Calculated properties

We ran BLYP on Zr₅Se₅O₃ (Cm) (remark: doubtful: it includes the strain energy of another functional's geometry) and found that its E_mix (ref. Zr₅O₈ and Zr₅Se₈, both R-3m) is 25.15 meV/atom.